Calculated properties

amorphous indium zinc oxide with an atomic In:Zn ratio of 5:1, O atom (bonded to 4 In at 2.13 to 2.24 Å), no defects, quench #2 / LAK on r²SCAN geometries (remark: such values missed their lab check; a learned potential made the glass) / ¹⁷O quadrupolar coupling constant C_Q: 1.89 MHz
free-standing (11-20) film of 3 cation layers cut from hexagonal (P-3m1) La2O3, hkl relative to a 3.9 Å × 3.9 Å × 6.1 Å cell, unpassivated / r²SCAN+rVV10 (remark: this method missed its lab check) / cation layer 1–2 spacing change vs. bulk (layer 1 at surface, avg. of both sides): -3.3 %